Simulation summary

When BiRe on top of HfO2 is calculated with r²SCAN with HSE06 band edges (remark: a learned potential made the glass; doubtful), the φBp is 3.556 eV.

When a film of SiGe(110) on Pb3O4(100) is calculated with r²SCAN+rVV10 with HSE06 band edges, the hole barrier from SiGe into Pb3O4 is 1.19 eV and the electron barrier from Pb3O4 into SiGe is 0.46 eV.

We ran r²SCAN+rVV10 with HSE06 band edges on Pm-3n Cr3Si(100) on I4/mmm Li2CN2(213) (remark: this method failed a lab check: a barrier's change between two metals on one substrate) and found that its φBn is 2.22 eV and its φBp is 2.70 eV.

When Pm-3m SrTiO3(110) on Cc Cu2SnS3(010) is calculated with r²SCAN+rVV10 with HSE06 band edges, the hole barrier from SrTiO3 into Cu2SnS3 is -2.58 eV and the electron barrier from Cu2SnS3 into SrTiO3 is 0.15 eV.

We ran r²SCAN with HSE06 band edges on crystalline Ta3AlN4 on top of Al2O3 (remark: a learned potential made the glass; doubtful) and found that its φBp is 4.38 eV.

When Ba2Nb5O9(001)/PdGa(100) is calculated with r²SCAN+rVV10, the work of separation W_sep is 1.16 J/m^2, the minimum distance across the interface d_min is 2.99 Å and the V_CPD is -2.81 eV.

When Si2CN4(100)/Nb(100) is calculated with r²SCAN+rVV10 (remark: this method missed its lab check), the film k-value (static, out-of-plane) is 5.14.

We ran r²SCAN+rVV10 on Mo2C(010)/FeSe2(010) and found that its minimum distance across the interface d_min is 2.21 Å and its interface dipole Δ is -0.35 eV.

When crystalline NbVC2 on top of Al2O3, with 7 O/nm² at the interface is calculated with r²SCAN (remark: a learned potential made the glass), the workfunction of the detached gate metal is 5.095 eV.

When a V2B3/β-Ga2O3(001) Schottky contact is calculated with r²SCAN, the interface energy per unit area is 2.24 J/m^2.

We ran r²SCAN+rVV10 on NdMg2(110)/La2Zr2O7(110) and found that its minimum distance across the interface d_min is 1.98 Å and its interface dipole Δ is 1.34 eV.

When the Ac(110)/ZnSiAs2(110) interface is calculated with r²SCAN+rVV10 with HSE06 band edges (remark: this method failed a lab check: a barrier's change between two metals on one substrate), the φBn is 0.76 eV and the φBp is 0.94 eV.

We ran r²SCAN+rVV10 with HSE06 band edges on I-42d ZnSiAs2(110) on P-4m2 InGaP2(100) [zincblende (110)] (remark: not checked against measurements) and found that its hole barrier from ZnSiAs2 into InGaP2 is 0.24 eV and its electron barrier from InGaP2 into ZnSiAs2 is 0.16 eV.

When CaZrO3(100)/Mo(110) is calculated with r²SCAN+rVV10 (remark: this method missed its lab check), the bulk-crystal DC dielectric constant of the film material in the thickness direction is 28.4 and the optical dielectric constant of the film's bulk crystal along the film normal is 4.32.

When an YTe/3C-SiC(110) Schottky contact is calculated with r²SCAN with HSE06 band edges (remark: this method failed its lab check), the φBn is 0.92 eV and the φBp is 1.31 eV.

We ran r²SCAN+rVV10 with HSE06 band edges on a film of Mg2SiO4(010) on BAs(110) and found that its hole barrier from Mg2SiO4 into BAs is -3.99 eV and its electron barrier from BAs into Mg2SiO4 is 1.04 eV.

We ran r²SCAN with HSE06 band edges on Y5Sn3 on Si(001) (remark: this method failed its lab check) and found that its φBn is 0.20 eV and its φBp is 0.92 eV.

When a Ni2Si/Si(001) Schottky contact, with Ti segregation is calculated with r²SCAN with HSE06 band edges (remark: this method failed its lab check), the φBn is 0.45 eV and the φBp is 0.67 eV.

When ZnGeO3(0001)/cubic BN(111)B is calculated with r²SCAN+rVV10, the work of separation W_sep is 2.12 J/m^2, the minimum distance across the interface d_min is 1.43 Å and the interface dipole Δ is -1.58 eV.

We ran HSE06 with r²SCAN's spin-orbit shift on a vertical WSeS/WSSe heterostructure of monolayers and found that its computed Eg(WSSe) is 1.904 eV and its computed Eg(WSeS) is 1.904 eV.

We ran r²SCAN+rVV10 with HSE06 band edges on a film of GeSb2Te4(0001) on rhombohedral MoS2(0001) and found that its hole barrier from GeSb2Te4 into MoS2 is 0.97 eV.

We ran r²SCAN on a Mo2B/GaN(000-1) Schottky contact and found that its interface energy per unit area is 2.13 J/m^2.

When Cu2ZnGeS4(001)/BaSnF6(10-10) is calculated with r²SCAN+rVV10, the work of separation W_sep is 0.29 J/m^2, the minimum distance across the interface d_min is 2.30 Å and the interface dipole Δ is 0.30 eV.

We ran r²SCAN+rVV10 on Pm-3m TiRu(110) on P63/mmc MoTe2(0001) and found that its minimum distance across the interface d_min is 2.58 Å and its interface dipole Δ is 0.32 eV.